compound & symmetry & functional & effective mass m_n* for electrons 13° away from [10−1] [m_0] & electron effective mass along the b axis [m_0] & effective mass m_n* for electrons 20° away from [101] [m_0] \\
\hline
C6H9N3O2 & P2_1, no. 4 & r2SCAN+rVV10 & 3.0 & 4.1 & 6.5 \\